Simulation summary

With HSE06, we obtain for ordered Hf<sub>0.25</sub>Ti<sub>0.75</sub>O<sub>2</sub> (#71) (+1.5% uniaxial strain along [010]) a calculated smallest direct gap of 3.656 eV.

With GW (G0W0@PBE), we obtain for PbS (#216) a calculated smallest direct gap of 1.752 eV. Experimentally, PbS (rocksalt, Fm-3m) has a smallest direct gap of 0.41 eV (300 K, direct).